According to PBEsol, Br<sub>2</sub>FrK (space group #166) has a lowest zone-center optical phonon frequency (negative if imaginary) of 51.96 1/cm, a relative permittivity ε<sub>r</sub> (electronic contribution, averaged over directions) of 2.734, a long-wavelength refractive index n<sub>∞</sub> averaged over polarisation directions of 1.653 and a signed birefringence (n<sub>ε</sub> − n<sub>ω</sub>) of 0.013.
According to PBEsol, Al4P3As (space group P-4m2) (-1.6% uniaxial strain along [100]) has a lowest zone-center optical phonon frequency (negative if imaginary) of 90.16 1/cm, an average lattice thermal conductivity at 300 K of 40.95 W m⁻¹ K⁻¹, an in-plane (⊥ c) lattice thermal conductivity at 300 K of 45.74 W m⁻¹ K⁻¹, a κ<sub>L</sub>,c(300 K) of 31.37 W m⁻¹ K⁻¹ and an orientation-averaged phonon thermal conductivity at 300 K for isotopically pure material of 40.95 W m⁻¹ K⁻¹.
According to PBEsol, CdHgSe<sub>7</sub>Zn<sub>5</sub> (space group #160) has a lowest zone-center optical phonon frequency (negative if imaginary) of 19.52 1/cm.
According to PBEsol, Si2CSn (space group Fmm2) (-1.5% biaxial strain in the (010) plane) has a lowest zone-center optical phonon frequency (negative if imaginary) of 135.9 1/cm.
According to HSE06, MgSiF6 (space group Fm-3m) has a lowest zone-center optical phonon frequency (negative if imaginary) of -35.52 1/cm.
According to PBEsol, Ca<sub>3</sub>MoO<sub>6</sub> (space group #12) has a lowest zone-center optical phonon frequency (negative if imaginary) of -52.75 1/cm, a relative permittivity ε<sub>r</sub> (electronic contribution, averaged over directions) of 4.852 and a long-wavelength refractive index n<sub>∞</sub> averaged over polarisation directions of 2.203.
At the r2SCAN level, Ni<sub>2</sub>PtSi<sub>4</sub> (space group #166) shows a lowest zone-center optical phonon frequency (negative if imaginary) of 69.72 1/cm.
According to PET-OMat-S (machine-learned potential), MgRhCu2 (space group P4/mmm) has a lowest zone-center optical phonon frequency (negative if imaginary) of 156.8 1/cm.